First-principles data

r²SCAN with HSE06 band edges predicts that the point defect Hf_{Zn} in GaInZnO₄ (R3m) (under the most favourable growth conditions for the dopant, Δμ_Hf = -5.26 eV and Δμ_Zn = -0.21 eV relative to the elemental phases) (remark: not checked against measurements) has a formation energy E_f of the defect with charge +2 for a Fermi level at the top of the valence band of -4.70 eV and a defect formation energy E^f for a mid-gap Fermi level of -1.67 eV.

r²SCAN+rVV10 with HSE06 band edges gives the point defect Taᵢ in galena (PbS) (Fm-3m) (under the most favourable growth conditions for the dopant, Δμ_Ta = -1.4 eV relative to the elemental phase) (remark: a lower state may be missing; an unsure finite-size correction; not checked against measurements) a formation energy E_f of the defect with charge +5 for a Fermi level at the top of the valence band of 0.51 eV and a defect formation energy E^f for a mid-gap Fermi level of 2.52 eV.